Simulation summary

Calculations on In$_2$BaTe$_4$ [I422] with HSE06 yield a mean electron effective mass of 0.25 m_e.

With r2SCAN, we obtain for BaBF5 [Pmn21] (+1.5% biaxial strain in the (001) plane) a mean electron effective mass of 0.59 m_e.

With PBEsol, we obtain for α-WNbLiO$_6$ (remark: doubtful) a mean electron effective mass of 0.83 m_e.

Calculations on As$_2$SSe$_2$ [R$\bar{3}$m] (+1.2% [11$\bar{2}$0] uniaxial strain) with LAK yield a mean electron effective mass of 0.18 m_e.

With HLE16, we obtain for KGeP [P6$_3$mc] a mean electron effective mass of 0.19 m_e.

With HSE06, we obtain for CoRh3P4S4 [R3] (remark: doubtful) a mean electron effective mass of 0.62 m_e.

With HISS, we obtain for Mn$_2$GeCl$_6$ [C2/m] (in the unit cell of Mn$_2$GeBr$_6$) (remark: doubtful) a mean electron effective mass of 0.91 m_e.

Calculations on B$_7$As$_3$Sb$_4$ [R3] ((0001) plane strained biaxially by -3.6%) with HSE06 yield a mean electron effective mass of 0.32 m_e.

Calculations on Bi$_2$ScKO$_6$ [R3] with PBEsol yield a mean electron effective mass of 0.42 m_e.

With rev-vdW-DF2, we obtain for nickel hexathiohypodiphosphate [C2/m] (+2% [100] uniaxial strain) a mean electron effective mass of 1.24 m_e.

With r2SCAN, we obtain for strontium hafnium selenide [Cmcm] a mean electron effective mass of 0.27 m_e.

With PBEsol, we obtain for Bi$_2$Au$_2$NaRb$_3$ [Pm] a mean electron effective mass of 0.25 m_e.

With r2SCAN+D3(BJ), we obtain for C$_{14}$H$_{12}$O$_8$S$_4$ [P$\bar{1}$] (remark: doubtful) a mean electron effective mass of 3.18 m_e.

With AM05, we obtain for SiGe [I$\bar{4}$] (remark: doubtful) a mean electron effective mass of 0.26 m_e.

Calculations on CuLuO$_3$ [Pbcm] (+2.25% [010]/[001] shear strain) with r2SCAN (remark: doubtful) yield a mean electron effective mass of 4.38 m_e.

With HSE06+D3(BJ), we obtain for C10H6Tl2F4N4 [C2/m] (at 1 GPa) a mean electron effective mass of 1.71 m_e.

Calculations on Bi$_2$Ca$_5$OSe [P4/mmm] with SG4 yield a mean electron effective mass of 0.19 m_e.

Calculations on Ba2In2O5 [Ima2] (-2% uniaxial strain along [010]) with r2SCAN+D3(BJ) yield a mean electron effective mass of 0.28 m_e.

With PBEsol, we obtain for AgLi$_2$NaI$_4$ [Aem2] a mean electron effective mass of 0.32 m_e.

With mBJ, we obtain for SiGeC$_2$ [P3m1] (external pressure of 2 GPa) a mean electron effective mass of 0.41 m_e.

With LDA, we obtain for C$_7$H$_6$N$_4$Te [P$\bar{1}$] a mean electron effective mass of 3.75 m_e.

Calculations on C$_{28}$H$_{12}$F$_4$N$_4$O$_2$S$_2$ [P$\bar{1}$] (external pressure of 3 GPa) with r2SCAN+D3(BJ) (remark: doubtful: the cell isn't fully relaxed) yield a mean electron effective mass of 1.32 m_e.

Calculations on ZnBa$_2$O$_3$ [P$\bar{3}$m1] with r2SCAN yield a mean electron effective mass of 0.37 m_e.

With PBEsol, we obtain for Rb2CdGeO4 [I-4] a mean electron effective mass of 0.37 m_e.